Calculated properties

compound & space group & functional & G [GPa] & E [GPa] & measured \\
\hline
Li3Fe4As4 & P4mm & r2SCAN & 27 & 69 & - \\
rock-salt LiI & - & r2SCAN & 14 & 34 & shear modulus = 10.89 GPa (rock salt, single crystal, 295 K, Hill average of single-crystal constants, ultrasonic pulse), Young's modulus = 27.45 GPa (NaCl structure, polycrystal, 298 K, Voigt-Reuss-Hill average of single-crystal constants, from single-crystal elastic constants) \\
orthorhombic ScFeCo & Imma & r2SCAN & 65 & 168 & - \\
cubic WFe & Pm$\bar{3}$m & r2SCAN & 100 & 264 & - \\
cubic Mn$_{3}$Ir$_{2}$Al & Fd$\bar{3}$m & r2SCAN & 66 & 172 & - \\
ScIrH3 & P-3m1 & r2SCAN & 59 & 147 & - \\
AgInSe2 & R-3m & r2SCAN+rVV10 & 21 & 57 & - \\
MoB & Fm-3m & r2SCAN & 177 & 440 & MoB (α, I41/amd): Young's modulus = 345 GPa (298 K) \\